Calculated properties

compound; symmetry; method; calculated energy band gap [eV]
intermetallic NbCo3Al2; No. 123; v2-sregTM; 0.00
sodium magnesium mercury fluoride Na2MgHgF6; No. 146; DFT (LDA); 2.83
intermetallic Ta2Ti3Ir; No. 166; LDA (VWN); 0.00
NaGe2H3O5; No. 1; DFT-HSE06; 3.37